nitrogen atom bound to the bare nickel(111) surface, adsorbate surface density 1.20 × 10¹⁸ m⁻² by RPBE → shortest N(adsorbate)-Ni(surface) bond length 1.76 angstrom
Ga$_2$O$_3$ in the amorphous state, O atom (bonded to 3 Ga at 1.86 to 2.02 Å), no defects, quench #1 by r²SCAN with semicore states (remark: such values missed their lab check; a learned potential made the glass) → C_Q (e²qQ/h) of ¹⁷O 4.30 MHz
LaPdO3 in Pnma, r2SCAN structure, axes c < a < b by r²SCAN+SOC → areal ballistic conductance for transport normal to the (001) plane 0.480 ×10¹⁵ S/m², areal ballistic conductance for transport normal to the (100) plane 0.510 ×10¹⁵ S/m², areal ballistic conductance for transport normal to the (010) plane 0.221 ×10¹⁵ S/m², areal ballistic conductance for transport normal to the (110) plane 0.424 ×10¹⁵ S/m², areal ballistic conductance for transport normal to the (101) plane 0.422 ×10¹⁵ S/m², areal ballistic conductance for transport normal to the (011) plane 0.405 ×10¹⁵ S/m²
aqueous conversion of [Mn(HPO4)(H2O)5] (octahedral, sextet, ligand bound by 1 phosphoryl O, protonated at phosphoryl O) to [Mn(HPO4)(H2O)4] (trigonal bipyramidal, sextet, ligand bound by 1 phosphoryl O, protonated at phosphoryl O), balanced by liquid water; ligand, in any protonation state: phosphate by ωB97M-V/SMD//B3LYP-D4 with no outer waters (remark: not checked against measurements) → standard-state Gibbs free energy change (25 °C) 10.2 kJ/mol
amorphous InGaZnO$_4$ cooled from the melt at 3 K/ps, 24 Ga atoms, no defects, quench #5 by r²SCAN with semicore states (remark: such values missed their lab check; a learned potential made the glass) → all-site mean magnitude of C_Q (eQV_zz/h) for ⁷¹Ga 17.0 MHz, mean absolute ⁷¹Ga quadrupolar coupling constant C_Q over the 19 sites coordinated by 4 O atoms 17.7 MHz, mean absolute ⁷¹Ga quadrupolar coupling constant C_Q over the 4 sites coordinated by 5 O atoms 15.9 MHz
HCHO adsorbed on the Co(0001) surface by rev-vdW-DF2 → shortest adsorbate-to-substrate C–Co bond distance 2.05 angstrom, shortest adsorbate-to-substrate H–Co bond distance 1.79 angstrom, shortest adsorbate-to-substrate O–Co bond distance 2.02 angstrom, longest C-H bond length in the adsorbate 1.16 angstrom, intra-adsorbate C–O bond length 1.36 angstrom
reaction chd* → cyclo[CH2CHCHCHCHCH]* + H* on Si-terminated C54-TiSi2(111), chd: 1,3-cyclohexadiene by harmonic transition-state theory on RPBE//rev-vdW-DF2 → log10 of the reverse reaction rate per site in s⁻¹ at unit coverages and 300 °C 7.9, log10 of the reaction probability per gas-surface collision at 300 °C -13.2
amorphous 1:2:1 indium-gallium-zinc oxide, O atom (bonded to 1 In, 1 Ga and 1 Zn; 3.20 Å from the defect) at an O vacancy (charge 0; the missing O was bonded to 3 In; nearest metals In at 1.8 Å, In at 2.0 Å, In at 2.6 Å, Ga at 3.4 Å and Ga at 4.0 Å) by r²SCAN (remark: not checked against measurements; a learned potential made the glass; includes a lasting rearrangement of the glass; with the core hole its sign may differ) → initial-state chemical shift of the O 1s binding energy from its mean in the defect-free film -0.65 eV, ΔE$_B$(O 1s, initial state) with respect to the same site in the defect-free cell -0.05 eV
zinc-blende Si$_{0.5}$Ge$_{0.5}$, C–vacancy defect pair (C$_{Si}$–V$_{Si}$), an ordered alloy, charge -1, spin 1/2, about Cs symmetry, nucleus: Si with 4 Ge at 2.40 to 2.41 Å, 2.41 Å from the atom with the most spin, mean of 2 alike by DD-PBE0 on HSE06 geometries (remark: the ground state is unsure; may be spin-contaminated; the isotropic part lacks core polarization) → ²⁹Si a$_{iso}$ -19.7 MHz, ²⁹Si dipolar hyperfine coupling T (A∥ = a$_{iso}$ + 2T) -5.74 MHz
interstitial N in a stack of monoclinic HfO2(010) between W(110) electrodes with 5.6 more O per nm², separation of 1.7 Å from the electrode's top atomic plane facing interface 1, areal concentration 9.4×10¹³ cm⁻² by HSE06 (remark: one site in one model; the defect moves or rebonds away from this site) → Bader electrons gained by the electrode from the defect -1.32, Bader charge of the N atom -1.58 e
Ca$_2$MgPd$_2$ in Immm, (111) surface orientation, in-plane transport direction orthogonal to [1$\bar{1}$0], no grain boundaries, purely diffuse surface scattering by r²SCAN + a Boltzmann size-effect model (remark: not checked against measurements; its bulk resistivity comes from a calculation that missed its lab check) → thin-film resistivity at 295 K and 5 nm thickness 24.6 μΩ·cm, thin-film resistivity at 295 K and 10 nm thickness 16.9 μΩ·cm, thin-film resistivity at 295 K and 20 nm thickness 12.6 μΩ·cm
Pca2₁ Hf$_{0.5}$Zr$_{0.5}$O$_2$ with 6.25% Gd on cation sites, compensated by vacancies on 1.56% of O sites, (111) film with ε$_{xx}$ = ε$_{yy}$ = -2% in the film plane, one Hf$_{15}$Zr$_{15}$Gd$_2$O$_{63}$ SQS supercell, all polar units switched together via the tetragonal phase by HSE06 on r²SCAN+rVV10 geometries (remark: not checked against measurements) → energy barrier for polarization reversal 42.7 meV per formula unit
bare TiC(100), reaction HfCl4 → HfCl3* + Cl*, 1.21 nm² cell by rev-vdW-DF2//r²SCAN+rVV10 (remark: not checked against measurements) → adsorbed-product state energy with respect to the isolated reactants -1.04 eV
pair of neutral Ca and Sb atoms in vacuum, state: lowest found, energy reference: free atoms by scalar-relativistic Hartree-Fock (remark: not checked against measurements) → interatomic potential at 1.2 Å 86.07 eV, interatomic potential at 1.3 Å 60.10 eV, interatomic potential at 1.4 Å 41.91 eV, interatomic potential at 1.5 Å 29.57 eV, interatomic potential at 1.6 Å 21.18 eV, interatomic potential at 1.8 Å 11.37 eV
isolated slab with 5 metal-atom layers built from bulk P21/c HfO$_2$ in the ($\bar{1}$11) orientation, 1-by-2 cell, both faces clean by r²SCAN+rVV10 (remark: the same calculation in HSE06 missed its lab check; the k-mesh can miss a band edge) → mean bulk-based ionization potential (IP) of the top and bottom surfaces 7.28 eV
amorphous 1:3:2 indium-gallium-zinc oxide, O atom (bonded to 2 In and 1 Ga; 2.46 Å from the defect) at interstitial H (charge +1; as a hydroxyl; nearest metals Zn at 2.4 Å, Zn at 2.5 Å, In at 2.6 Å, Ga at 2.6 Å and In at 2.7 Å) by HSE06 on r²SCAN geometries (remark: such values missed their lab check; a learned potential made the glass; the sign means little, as η is near 1) → C_Q (e²qQ/h) of ¹⁷O 5.30 MHz
O interstitial in an amorphous In-Zn mixed oxide (In:Zn = 1:3 by moles of metal), at a site where it rests at charge 0 as a peroxide ion, with O bonded to Zn at 2.07 Å, In at 2.28 Å, In at 2.41 Å, and O bonded to Zn at 2.05 Å, Zn at 2.10 Å, In at 2.22 Å by r²SCAN (remark: a learned potential made the glass; not checked against measurements, and a related check on crystals missed; one site in one model; includes a lasting rearrangement of the glass) → (0/-2) defect level above the top of the valence band 0.38 eV
monoclinic O$_2$Zr in P2$_1$/c, N dopant on an O site (N$_{O}$), net charge -1, at the O lattice position having 4 Zr atoms 2.15 to 2.27 Å away by r²SCAN → QTAIM charge of a single O atom 3.3 Å away from the defect centre -1.30 e, QTAIM charge of a single O atom 3.6 Å away from the defect centre -1.31 e, QTAIM charge of a single O atom 3.7 Å away from the defect centre -1.36 e, QTAIM charge of a single O atom 4.0 Å away from the defect centre -1.30 e, QTAIM charge of a single O atom 4.3 Å away from the defect centre -1.31 e, QTAIM charge of a single Zr atom 4.5 Å away from the defect centre 2.65 e
gaseous V(OiPr)3⁻, quartet, anion of: triisopropoxovanadium by ωB97X-D3(BJ) → Hirshfeld charge of the vanadium atom 0.27 e, Hirshfeld charge on each isopropoxo ligand -0.43 e, Hirshfeld spin density on V 2.77, Hirshfeld spin population on each isopropoxo ligand 0.07
aqueous reaction CH3COOH + Si(OH)3(OSiF(OH)2) → SiF(OH)2(OC(O)(CH3)) + Si(OH)4, 1 M in pure H2O, no dissociation, no explicit solvent waters by r²SCAN-D4/SMD//B3LYP-D4 (remark: checked against only a few measurements) → reaction free energy at 25 °C 30.0 kJ/mol
β-Si$_3$N$_4$(0001) covered with NH$_2$ (6.0 nm⁻²) and NH (6.0 nm⁻²), band of the Si-N stretch of NH bonded to Hf and Si (2 modes per cell) at the reacting site after the step N-H* + Hf(NEtMe)4 → N-Hf(NEtMe)3* + HNEtMe, simulation cell of 1.5 nm² by rev-vdW-DF2 (remark: the product may have lower forms) → average length of the bonds undergoing the stretching vibration 1.718 angstrom
Al$_2$CuMg in Cmcm by PBEsol + Boltzmann transport (remark: the same calculation in r2SCAN missed its lab check) → phonon-limited electron mean free path at 295 K along the a axis, calculated as ρλ divided by the phonon-limited resistivity 21.3 nm, b-axis electron mean free path at 295 K, ρλ/ρ$_{ph}$ 19.5 nm, λ$_c$ at 295 K, electron mean free path from (ρλ)_c/ρ$_{ph}$,c 22.0 nm, λ$_e$ along a (current-weighted, T = 295 K) 23.6 nm, current-weighted electron MFP along b at 295 K 21.5 nm, current-weighted electron MFP along c at 295 K 24.1 nm
alpha-quartz SiO2 in P3221, C on O's site next to interstitial Cu, charge 0, spin 1/2, about C1 symmetry, nucleus: C with 2 Si at 1.76 Å and 1 Cu at 1.82 Å, part of the defect and with the most spin by PBEsol on HSE06 geometries → ¹³C isotropic hyperfine parameter a$_{iso}$ 53.8 MHz, dipolar ¹³C hyperfine coupling constant T (A∥ = a$_{iso}$ + 2T) 53.6 MHz, spin density integrated over the atom's Voronoi cell 0.641 electrons
gaseous BCl3, name: boron trichloride by PBE0-D3(BJ)//ωB97X-D3(BJ) (remark: not checked against measurements) → AEA 0.59 eV, vertical detachment energy (VDE) of the anion 1.83 eV